Calculated properties

[rev-vdW-DF2] a single N adatom on bare RuO2(110): shortest distance to an O atom at the transition state of the lowest-barrier hop = 1.65 Å, Δz from the clean surface's topmost atom, at the saddle point of the hop with the lowest activation energy = 0.48 Å, Bader charge at the saddle point of the lowest-barrier hop = -0.25 e, absolute Hirshfeld spin moment of the adatom at the saddle point of the easiest hop = 0.01 μ_B